r2SCAN+D3(BJ) predicts that ilmenite-type MgGeO3 (R-3) has a theoretical density of 5.015 g/cc, a mean nearest-neighbor separation of 1.891 angstrom, an a-axis lattice constant of 4.931 angstrom, a unit-cell edge length c of 13.67 angstrom and a minimum nearest-neighbour distance for Mg of 2.009 angstrom. In experiments on it, the density is 4.97 g/cm³ (ilmenite) and a = 4.933, c = 13.734 Å (ilmenite type, high-pressure phase).
DFT-r2SCAN gives HfLuNO2 (Imma) a photon energy at which the absorption coefficient reaches 10 μm⁻¹ of 3.402 eV, a reflectance R at λ = 589 nm of 19.46 %, an optical constant n at 589 nm of 2.577, an imaginary refractive index (589 nm) of 0.058, an optical constant n at 193 nm of 2.182 and an imaginary refractive index (193 nm) of 1.165.
RPA@r2SCAN gives RbKSc2P2O (I4mm) a heat of formation of -1.66 eV per atom.
PET-OMat-S (machine-learned potential) predicts that MnMo2Zr (F-43m) has a bulk elastic modulus of 177 GPa.
AM05 gives Ni5Ir (P-62m) a magnetic moment of 0.65 μB per atom.
DFT-r2SCAN predicts that InLuSr2Te4 (P2/m) (lattice parameters set to Sr2LaInTe4 values) has a bulk elastic modulus of 27 GPa.
vdW-DF-C09 predicts that Bi3Ca7O2 (I4/mmm) has an average DOS within approximately ±0.4 eV of the Fermi level of 0.466 states/eV per atom.
MACE-MPA-0 (machine-learned potential) predicts that Sc6FeAl2 (P-62m) (remark: without LO-TO splitting) has an ω_max(Γ) of 227 1/cm.
WC predicts that GaHfS2 (R-3m) (remark: doubtful: it includes the strain energy of another functional's geometry) has a heat of formation of -1.06 eV per atom.
DFT-HSE06 predicts that ordered Si0.5Ge0.375Sn0.125 (Amm2) (2 GPa) has a longest Sn bond length in the first coordination shell of 2.521 angstrom and a ΔV/V_0 of -2.376 %.
SevenNet-l3i5 (machine-learned potential) gives Cr2Sr4C (I41/amd) (remark: not the ground state) a V/N of 33.0 A^3/atom.
PET-OMat-S (machine-learned potential) gives MnTa4 (I4/m) a bulk elastic modulus of 198 GPa.